{"compound": "(10-11)-oriented InZn2La4 surface", "space_group": "R-3m", "system": "slab thickness = 8.9 Å", "method": "HSE", "density of states within about 0.2 eV of the Fermi level [states/eV per atom]": 0.613}
{"compound": "SrFeN2", "space_group": "P21/c", "system": "(110) surface, 8.8 Å film", "method": "HSE", "density of states within about 0.2 eV of the Fermi level [states/eV per atom]": 0.176}
{"compound": "(110)-oriented MoVNb2 surface", "space_group": "Fm-3m", "system": "slab thickness = 11.2 Å", "method": "r²SCAN", "density of states within about 0.2 eV of the Fermi level [states/eV per atom]": 1.177}
{"compound": "(101)-oriented CuUSb2 surface", "space_group": "P4/nmm", "system": "slab thickness = 7.8 Å", "method": "r²SCAN", "density of states within about 0.2 eV of the Fermi level [states/eV per atom]": 0.450, "spin polarisation near the Fermi level [%]": 57.88, "largest spin moment on one atom [μB]": 2.678}
{"compound": "(11-20)-oriented In4Ag2Au3 surface", "space_group": "P3m1", "system": "slab thickness = 6.7 Å", "method": "r²SCAN", "remark": "doubtful", "density of states within about 0.2 eV of the Fermi level [states/eV per atom]": 0.439}
{"compound": "Ni3GeSi2", "system": "(001) slab, thickness ≈ 8 Å, indexed as {101} in the underlying tetragonal cell, Pt substituted for the outermost Ni", "method": "HSE", "density of states within about 0.2 eV of the Fermi level [states/eV per atom]": 0.338}
{"compound": "(100)-oriented Cr2Y2CSi2 surface", "space_group": "C2/m", "system": "slab thickness = 8.5 Å", "method": "GGA-PBEsol", "density of states within about 0.2 eV of the Fermi level [states/eV per atom]": 0.762, "spin polarisation near the Fermi level [%]": 22.07, "largest spin moment on one atom [μB]": 2.237}
{"compound": "ZnAuZr2", "space_group": "P4/mmm", "method": "HSE", "density of states within about 0.2 eV of the Fermi level [states/eV per atom]": 0.656, "mean Fermi velocity [10⁵ m/s]": 4.700}
{"compound": "(010)-oriented SnIn2Pd2RhY3 surface", "space_group": "Amm2", "system": "slab thickness = 6.6 Å", "method": "r²SCAN", "density of states within about 0.2 eV of the Fermi level [states/eV per atom]": 0.753}
{"compound": "BaPdSn3", "space_group": "I4mm", "method": "r2SCAN+SOC", "density of states within about 0.2 eV of the Fermi level [states/eV per atom]": 0.331}
{"compound": "(11-20)-oriented NiPdCo4 surface", "space_group": "P-6m2", "system": "slab thickness = 7.6 Å", "method": "BEEF-vdW", "density of states within about 0.2 eV of the Fermi level [states/eV per atom]": 1.036, "spin polarisation near the Fermi level [%]": -76.53, "largest spin moment on one atom [μB]": 1.924}
{"compound": "NiCo2PdGe2", "space_group": "P3m1", "method": "EV93", "density of states within about 0.2 eV of the Fermi level [states/eV per atom]": 0.677, "spin polarisation near the Fermi level [%]": -15.11, "largest spin moment on one atom [μB]": 0.715}
{"compound": "(010)-oriented IrMgP surface", "space_group": "P21/c", "system": "slab thickness = 7.7 Å", "method": "r2SCAN+SOC", "density of states within about 0.2 eV of the Fermi level [states/eV per atom]": 0.373}
{"compound": "(110)-oriented Ir4Mn surface", "space_group": "I4/m", "system": "slab thickness = 12.7 Å", "method": "DFT-LDA", "remark": "not the ground state", "density of states within about 0.2 eV of the Fermi level [states/eV per atom]": 1.169, "spin polarisation near the Fermi level [%]": 10.92, "largest spin moment on one atom [μB]": 2.700}
{"compound": "PdBaGeSi2", "space_group": "I4mm", "method": "optPBE-vdW", "density of states within about 0.2 eV of the Fermi level [states/eV per atom]": 0.369}
{"compound": "4Hb-tantalum disulfide", "system": "freestanding sheet, 3L", "method": "HSE06+D3(BJ)", "density of states within about 0.2 eV of the Fermi level [states/eV per atom]": 0.435}
{"compound": "NiIrSr2O6", "space_group": "I4/m", "method": "r²SCAN", "remark": "doubtful: the run may have ended in a false, metastable or unconverged electronic or spin state", "density of states within about 0.2 eV of the Fermi level [states/eV per atom]": 0.727, "spin polarisation near the Fermi level [%]": -8.10}
{"compound": "Zr2HfC3", "system": "(10-10) slab, around 11 Å thick, {211} surface in the parent cubic setting, substitutional Ge on the outermost C sites", "method": "GGA-PBEsol", "density of states within about 0.2 eV of the Fermi level [states/eV per atom]": 0.284}
{"compound": "TaW3Mo4", "space_group": "Immm", "system": "(010) surface, 6.7 Å film", "method": "r²SCAN", "density of states within about 0.2 eV of the Fermi level [states/eV per atom]": 0.900}
{"compound": "(10-10)-oriented Cu3LaGe2 surface", "space_group": "P63/mmc", "system": "slab thickness = 10.6 Å", "method": "DFT-LDA", "density of states within about 0.2 eV of the Fermi level [states/eV per atom]": 0.542}
{"compound": "(10-11)-oriented Cu2Ni2Ru surface", "space_group": "R-3m", "system": "slab thickness = 8.8 Å", "method": "r2SCAN+rVV10", "density of states within about 0.2 eV of the Fermi level [states/eV per atom]": 1.089}
{"compound": "(10-10)-oriented SnNiY surface", "space_group": "P-62m", "system": "slab thickness = 6.2 Å", "method": "r2SCAN+rVV10", "density of states within about 0.2 eV of the Fermi level [states/eV per atom]": 0.730}
{"compound": "(110)-oriented AuNiPd2 surface", "space_group": "P4/mmm", "system": "slab thickness = 7.9 Å", "method": "optB86b-vdW", "density of states within about 0.2 eV of the Fermi level [states/eV per atom]": 1.294, "spin polarisation near the Fermi level [%]": -70.06, "largest spin moment on one atom [μB]": 0.937}
{"compound": "(110)-oriented In3PdSc4 surface", "space_group": "P4/mmm", "system": "slab thickness = 9.3 Å", "method": "r2SCAN+D3(BJ)", "density of states within about 0.2 eV of the Fermi level [states/eV per atom]": 0.726}
{"compound": "Zn2AuZr", "system": "(110) slab, ~9 Å thick, outermost Zn replaced by Cd", "method": "v2-sregTM", "density of states within about 0.2 eV of the Fermi level [states/eV per atom]": 0.507}
{"compound": "Ta2Zr3C5", "space_group": "C2/m", "method": "HSEsol", "density of states within about 0.2 eV of the Fermi level [states/eV per atom]": 0.197}
{"compound": "(100)-oriented ZnRh2Ta surface", "space_group": "I4/mmm", "system": "slab thickness = 8.1 Å", "method": "r²SCAN", "density of states within about 0.2 eV of the Fermi level [states/eV per atom]": 0.719}
{"compound": "Al4Mg2Sr3", "space_group": "C2/m", "method": "GGA-PBEsol", "density of states within about 0.2 eV of the Fermi level [states/eV per atom]": 0.593}
{"compound": "CuNi3Fe2", "space_group": "P4/mmm", "method": "r²SCAN", "density of states within about 0.2 eV of the Fermi level [states/eV per atom]": 0.646, "spin polarisation near the Fermi level [%]": -58.21, "largest spin moment on one atom [μB]": 2.968}
{"compound": "(110)-oriented SnAu2 surface", "space_group": "I4/mmm", "system": "slab thickness = 13.1 Å", "method": "GGA-PBEsol", "remark": "doubtful", "density of states within about 0.2 eV of the Fermi level [states/eV per atom]": 0.350}
{"compound": "(110)-oriented CrW4V5 surface", "space_group": "P4/mmm", "system": "slab thickness = 6.4 Å", "method": "HSE12s", "density of states within about 0.2 eV of the Fermi level [states/eV per atom]": 0.808}
{"compound": "SnFeMn2", "space_group": "F-43m", "method": "GGA-PBEsol", "remark": "doubtful", "density of states within about 0.2 eV of the Fermi level [states/eV per atom]": 0.468, "mean Fermi velocity [10⁵ m/s]": 1.609, "spin polarisation near the Fermi level [%]": 85.99, "shear modulus (Hill average) [GPa]": 82.89, "Young's modulus (Hill average) [GPa]": 211.1, "elastic constant C11 [GPa]": 213.2}